| formula | system | theory | remark | result |
|---|---|---|---|---|
| ZnSe | hydrogen interstitial (H$_{\mathrm{i}}$) | DD-RSH-CAM | - | distance from the H atom to its nearest neighbour, Se (charge +1) 1.47 Å; distance from the H atom to its nearest neighbour, Zn (charge -1) 1.76 Å |
| Cl-terminated Si(100)-(2×1) (one Cl per dimer atom) | etch step (*Si)2(*SiCl)SiCl + HCl(g) → (*Si)2SiCl2 + *SiHCl (HCl breaking the Si-Si dimer bond; doped with P; P in place of a subsurface Si, two bonds from the site), periodic slab with a lateral area of 1.18 nm² | transition-state theory on rev-vdW-DF2//r2SCAN+rVV10 | r2SCAN+rVV10 missed its lab check on barriers; a state is metallic, and so sensitive to the k-mesh; for very heavy doping, and the dopant's effect is uncertain by about 0.1 eV | log10 of the rate of crossing the barrier in s⁻¹ (from the gas at 1 Torr, per free site, 25 °C) -19.7; log10 of the rate of crossing the barrier in s⁻¹ (from the gas at 1 Torr, per free site, 250 °C) -10.0; log10 of the rate of crossing the barrier in s⁻¹ (from the gas at 1 Torr, per free site, 600 °C) -4.7; log10 of the rate constant of crossing the barrier in s⁻¹ (from the adsorbed state, 25 °C) -13.7 |